Q: What does DFT (LDA) give for C18H19I2FeN6O3S2 in Cc?
A: The magnetization M is 0.10 μB per atom.

Q: What does DFT (LDA) give for Mn4Pt5 in I4/mmm?
A: The magnetization M is 1.65 μB per atom.

Task: estimate the HSEsol result for Co6RhAg3 in P3m1 (on the lattice of Ir3RhCo6).
Answer: magnetization M 1.25 μB per atom

When LaFeO3 (orthorhombic perovskite, Pnma) is measured, the saturation moment per atom is 0.0088 μB (single crystal, in a saturating field, weak ferromagnetic moment of canted antiferromagnet, bulk).
Q: What does HSEsol give for lanthanum ferrite (LaFeO3) in R-3c (spins up-down-up-down)?
A: The magnetization M is 0.00 μB per atom.

Task: estimate the GAM result for AuCu3AgDy in R3m.
Answer: magnetization M 0.78 μB per atom

Task: estimate the r2SCAN+SOC result for Pt2CoSc3 in P4/mmm.
Answer: magnetization M 0.15 μB per atom

Q: What does DFT-PBEsol give for AuPd3Fe2 in P4/mmm (spins alternating (100) planes)?
A: The magnetization M is 0.00 μB per atom.

Q: What does DFT-PBEsol give for rutile vanadium dioxide (+3% uniaxial strain along [110], other dimensions held)?
A: The magnetization M is 0.33 μB per atom.

Task: estimate the SCAN+rVV10 result for LiFeSn2O6 in R3 (spins up-up-down).
Answer: magnetization M 0.17 μB per atom

Q: What does DFT-PBEsol give for PdFeS2 in P-6m2 (-3% uniaxial strain along [0001], other dimensions held)?
A: The magnetization M is 0.00 μB per atom.

Task: estimate the rSCAN result for FeSc2BaO6 in R-3.
Answer: magnetization M 0.20 μB per atom

Task: estimate the TM result for RuTlCsCl6 in F-43m.
Answer: magnetization M 0.22 μB per atom

Q: What does TM give for FeCaSrGeO6 in P42/mmc?
A: The magnetization M is 0.40 μB per atom.

Measurements on BiFeO3 (perovskite) find a saturation moment per atom of 0.01 μB (in a saturating field, 5 K, weak ferromagnetism of canted antiferromagnet, epitaxial film, SQUID magnetometry).
Task: estimate the DFT-HSE06 result for rhombohedral BiFeO3 in R3c (+6.75% shear strain between [1-100] and [0001]).
Answer: magnetization M 0.00 μB per atom

Task: estimate the BEEF-vdW result for Nb8CuNi3Ag12 in R-3m.
Answer: magnetization M 0.36 μB per atom

Q: What does DFT-r2SCAN give for Tl2MnSiS4 in I-42m?
A: The magnetization M is 0.00 μB per atom.

Q: What does MS-PBEl give for Ir3PuB2 in P6/mmm?
A: The magnetization M is 0.85 μB per atom.

Q: What does MS-B86bl give for PdUAs2 in P4/nmm?
A: The magnetization M is 0.32 μB per atom.

Task: estimate the optB88-vdW result for CoPtZrHf in F-43m.
Answer: magnetization M 0.13 μB per atom

Q: What does DFT-r2SCAN give for Fe15Pt in Pm-3m?
A: The magnetization M is 2.56 μB per atom.

Q: What does DFT (LDA) give for GaFe5Si2 in I4/mmm (on the lattice of Fe5GaGe2)?
A: The magnetization M is 0.36 μB per atom.

Task: estimate the DFT-PBEsol result for Na2ReF6 in P-3m1.
Answer: magnetization M 0.33 μB per atom

Task: estimate the v2-sregTM result for FeCo3Pd3 in Imm2 (at 12 GPa).
Answer: magnetization M 1.29 μB per atom

Q: What does SCAN+rVV10 give for BiCoRh2 in I4/mmm (spins up-up-down)?
A: The magnetization M is 0.18 μB per atom.